DFT results

Cd2SSe (space group P3m1), +3% uniaxial strain along [0001] by PBE (remark: doubtful) -> static dielectric constant 12
CsCl-type CsH (space group Pm-3m), [110]–[001] shear strain: +1.5% by PBE -> static dielectric constant 18
Mg3ZnO4 (space group Cmmm), +2.4% biaxial strain parallel to (001), zero out-of-plane strain by PBEsol -> static dielectric constant 16
Se (space group P3_121), +4.5% biaxial strain parallel to (0001), zero out-of-plane strain by PBE+D3(BJ) (remark: doubtful) -> static dielectric constant 17; vs experiment: unstrained Se (hexagonal (grey, metallic), P3121): static permittivity 8.5 (at 3.3 cm wavelength)
wurtzite ZnO (space group P6_3mc) by LDA (remark: doubtful) -> static dielectric constant 10; vs experiment: static permittivity 8.33
CuAu-ordered Ga2PAs (space group P-4m2), +0.5% uniaxial strain along [001] by PBEsol (remark: doubtful) -> static dielectric constant 14
Na3ScCl6 (space group P21/c), -2.4% biaxial strain in the (001) plane, other dimensions held by PBE -> static dielectric constant 11
ZrSiN2O (space group P2_1) by PBE -> static dielectric constant 9
B4NP3 (space group R3m) by PBE (remark: doubtful) -> static dielectric constant 11
wurtzite BN, +1% [0001] uniaxial strain by r2SCAN -> static dielectric constant 7; vs experiment: unstrained BN (phase not stated): static permittivity 7.1
Mg5ZnO6 (space group C2/m) by PBEsol -> static dielectric constant 12
Ba2ZrTiO6 (space group Fm-3m) by PBEsol -> static dielectric constant 104
GaAs (space group F-43m), same cell size and shape as GaP by PBEsol -> static dielectric constant 13; vs experiment: unstrained GaAs (F-43m): static permittivity 12.9 (at 10 GHz)
antifluorite Rb2S (space group Fm-3m) by PBEsol -> static dielectric constant 6
perovskite CsCdF3 by r2SCAN -> static dielectric constant 8
antifluorite Na2O, -1.2% [111] uniaxial strain by PBE -> static dielectric constant 7; vs experiment: unstrained Na2O (Fm-3m): static permittivity 15 (at 450 MHz)
Al4SbAs3 (space group P-43m) by PBE (remark: doubtful) -> static dielectric constant 12
CdZnS2 (space group R3m) by PBEsol (remark: doubtful) -> static dielectric constant 10
P-Cu2WS4, (001) plane strained biaxially by +3% by PBE+D3(BJ) -> static dielectric constant 7
InAl2N3 (space group Immm) by PBEsol (remark: doubtful) -> static dielectric constant 119
Cd3ZnS4 (space group P-43m), (001) plane strained biaxially by +0.5% by PBEsol (remark: doubtful) -> static dielectric constant 10
WMoS3Se (space group P3m1), (0001) plane strained biaxially by -4.5% by PBE+D3(BJ) -> static dielectric constant 13
Sc3InAlN5 (space group Cm) by PBEsol -> static dielectric constant 44
GeSi2O6 (space group C2) by PBEsol -> static dielectric constant 5
YScGaN3 (space group P3m1), (0001) plane strained biaxially by -1.2% by PBEsol -> static dielectric constant 47
trigonal K2GeF6, -0.75% [0001] uniaxial strain by PBEsol -> static dielectric constant 7
KAgGeF6 (space group F-43m) by PBE -> static dielectric constant 8
cubic ZrO2 (space group Fm-3m) by LDA -> static dielectric constant 36; vs experiment: static permittivity 27.2 (cubic)
cotunnite HfO2, at 1.5 GPa by PBE -> static dielectric constant 28; vs experiment: HfO2 (phase not stated) at ambient pressure: static permittivity 24
trigonal YOF by PBEsol -> static dielectric constant 13
TiSiO4 (space group Cmmm) by LDA (remark: doubtful) -> static dielectric constant 64; vs experiment: Ti0.5Si0.5O2 (alloy): static permittivity 23 (sol-gel film calcined at 600 C, 0.5 kHz to 13 MHz, approximate)
palmierite-type Sr3P2O8, (0001) plane strained biaxially by +0.8% by LDA -> static dielectric constant 20